Q: What does r²SCAN give for TiZr4ScSi4 (P4/m)?
A: The formation energy is -0.89 eV/atom.